Calculated properties

monoclinic TaWSe3Te (Pm, No. 6) by HSE06+D3(BJ) → density of states within about 0.4 eV of the Fermi energy 0.306 states/eV per atom
ilmenite-type zinc metatitanate by PET-OMat-S+D3(BJ) (machine-learned potential) → atomic volume 10.5 A^3/atom
cubic TiPdZn2 (F-43m, No. 216) by r²SCAN → density of states within about 0.2 eV of the Fermi energy 0.472 states/eV per atom, avg. Fermi velocity vF 3.344 10⁵ m/s, direction-averaged Drude plasma frequency 3.135 eV, bulk resistivity × MFP, directional mean 18.82 10⁻¹⁶ Ω m²
Mn2AsPSe8 (P-1) by DFT-LDA → net magnetization 0.38 μB/atom
TiSiC2 (P-4m2) by HSE12s → theoretical minimum vertical band gap 1.031 eV
tetragonal Nb7Cu (P4/mmm, No. 123) by r²SCAN (remark: without LO-TO splitting) → highest Γ-point phonon frequency 248 1/cm
orthorhombic InAlBP3 (Pmn21, No. 31) by GGA-PBEsol → B0 91 GPa
rhombohedral Ba2AuN (R3m, No. 160) by GGA-PBEsol → lowest optical-branch frequency at the BZ center (negative for an imaginary mode) 54.66 1/cm
cubic V6PdSi (Pm-3, No. 200) by DFT-LDA → ΔHf -0.32 eV/atom
monoclinic CaLaZnSbO6 (Cm, No. 8) by HSE → electron effective mass m* 0.42 m_0
monoclinic monocalcium aluminate (P21/m, No. 11), uniaxial strain ∥ [100]: +2.4% by r²SCAN → distance from O to its farthest first-shell neighbor 2.024 angstrom, mean transverse normal strain -0.391 %
ZrRu6P4 (P-6m2) by LAK → atomic volume 14.1 A^3/atom
cubic LiNbOsSn (F-43m, No. 216) by HSE → theoretical minimum vertical band gap 1.909 eV, harmonic mean of the directional hole effective masses 0.441 m_0
tetragonal Y4Se3OF4 (I4mm, No. 107) by GGA-PBEsol → ΔHf -3.03 eV/atom
cubic ScHfMo4 (F-43m, No. 216) by HISS → B0 200 GPa
cubic tin monosulfide (Fm-3m, No. 225), in the ZnS lattice by optB88-vdW (remark: without LO-TO splitting) → highest Γ-point phonon frequency 243 1/cm
beta1-Cu3Al, +1.5% [111] uniaxial strain, lateral dimensions fixed by BLYP → lowest optical-branch frequency at the BZ center (negative for an imaginary mode) 122.8 1/cm
monoclinic ordered Hf2Zr0.5Ti0.5N2 (P2/m, No. 10) by SevenNet-0 (machine-learned potential) → atomic volume 13.6 A^3/atom
trigonal ordered Sn0.375Ge0.25Si0.375 (P3m1, No. 156), at p = 1.5 GPa by OFR2 → atomic volume 25.0 A^3/atom
orthorhombic Au2AgPd3In2 (C222, No. 21) by vdW-DF2 → density of states within about 0.2 eV of the Fermi energy 0.420 states/eV per atom
rhombohedral ordered In0.2Ga0.8As (R3m, No. 160) by GGA-PBEsol → modulus of rigidity (Hill average) 37.83 GPa, Hill-averaged Young's modulus 95.05 GPa, C11 120.6 GPa, C12 39.49 GPa, C13 32.81 GPa, C33 133.6 GPa
trigonal TiVInC (P-3m1, No. 164) by r2SCAN+D3(BJ) → ΔHf -0.65 eV/atom
Hf2InC (R-3m) by r²SCAN → atomic volume 17.6 A^3/atom
SrMgAuSiGe (C2221) by r²SCAN → average distance between Ge and its 5 nearest neighbours 2.669 angstrom
Al2AsSb (R3m), +3% uniaxial strain along [0001] by HSE → theoretical band gap 1.02 eV
Li2RuZnC6N6 (Fm-3m) by GGA-PBEsol → electron effective mass m* 0.85 m_0
monoclinic ordered FrAu3Se0.5S1.5 (Cm, No. 8) by r²SCAN → aggregate compressional wave velocity VP 1.512 km/s, polycrystalline transverse sound velocity 0.782 km/s, Debye temperature (elastic) 82.74 K
tetragonal InGa2P3 (I-4m2, No. 119), under biaxial strain of +3% in the (001) plane by HSEsol → theoretical minimum vertical band gap 1.612 eV
orthorhombic ordered Hg0.5Mg0.5Se (Pmc21, No. 26) by HSE → theoretical minimum vertical band gap 1.571 eV
orthorhombic ordered Cs0.5Rb0.5PbBr3 (Pmn21, No. 31) by MACE-MPA-0 (machine-learned potential) → atomic volume 39.6 A^3/atom
monoclinic AgBiO2 (C2/m, No. 12) by r²SCAN → static εr 21.0
orthorhombic ZrMo3N2 (Amm2, No. 38) by GGA-PBEsol → atomic volume 12.9 A^3/atom